Simulation summary

| Formula | Symmetry | System | Theory | Remark | Result |
|---|---|---|---|---|---|
| thiourea | P21/c | - | vdW-DF-C09 | - | hole mass (harmonic mean over directions) 2.931 m_e |
| yttrium(III) selenide | P-3m1 | - | LDA+SOC | - | elastic constant C33 75.20 GPa; elastic constant C44 41.26 GPa; Poisson's ratio (Hill average) 0.385; longitudinal speed of sound in a polycrystal 3.966 km/s; transverse speed of sound in a polycrystal 1.716 km/s; elastic Debye temperature 197.3 K |
| Zr2In | Cmcm | on the lattice of Ti2In | PBEsol | - | mean distance to the nearest neighbour 2.842 Å; mean distance from the Zr site to its 12 nearest neighbours 2.950 Å |
| lead orthogermanate | I4/mmm | 16 GPa | PBEsol | - | hole mass (harmonic mean over directions) 0.522 m_e |
| AlFe2Ti | P4/mmm | under biaxial strain of -0.75% in the (100) plane | r2SCAN | without LO-TO splitting | highest zone-center phonon 333 cm-1 |
| pyrite-type GeN2 | - | uniaxial strain ∥ [111]: -2% | HSE06 | - | onset of strong absorption (10 per μm) 5.289 eV; reflectance at 589 nm 16.92 %; refractive index at 589 nm 2.397; extinction coefficient at 589 nm 0.000; refractive index at 193 nm 3.001; extinction coefficient at 193 nm 0.359 |
| ordered W0.25Mo0.75 | P2/m | - | PBEsol | - | density of states within about 0.2 eV of the Fermi level 0.588 states/eV per atom; mean Fermi velocity 7.115 10⁵ m/s |
| ZrIn2MgN4 | Pmm2 | - | PBEsol | - | electron effective mass 0.11 m_e |